Simulation summary

Within GGA-PBEsol, the (110) surface of Ti2HfCN2 in I4/mmm (6.6 Å film) is found to have an E_vac − E_F of 3.0 eV. Within GGA-PBEsol, rock-salt ZnO (001) in No. 225 (8.5 Å slab) is found to have a surface energy σ of 0.8 J m⁻². A 2D sheet of NiClBr in No. 160 (1-layer) was studied in PET-OMat-S+D3(BJ) (machine-learned potential), where its energy of cleavage equals 0.3 J m⁻². Within GGA-PBEsol, As_Sb in ordered InP0.5Sb0.5 in No. 115 (substitution level 1/8) is found to have a cell length a of 4.357 Å, a length of lattice vector c of 6.194 Å, a doped-site bond distance d_avg, averaged over the 4 nearest neighbours of 2.637 Å and a change in average atomic volume of -1.232 %. Within r²SCAN, Ge5C3 in No. 8 is found to have a density of states within about 0.4 eV of the Fermi energy of 0.117 states/eV per atom. A 2D sheet of BO2N in No. 25 (3-layer slab) was studied in SevenNet-0+D3(BJ) (machine-learned potential), where its energy of cleavage equals 0.0 J m⁻². Within PET-MAD-S 1.6 (machine-learned potential), the (110) surface of Li4BaP2 in I41/amd (4.9 Å film) is found to have a surface energy σ of 0.8 J m⁻². Within revPBE+D3(BJ), a 2D sheet of GaAuS2 in No. 160 (1-layer) (remark: doubtful) is found to have an E_vac − E_F of 4.2 eV.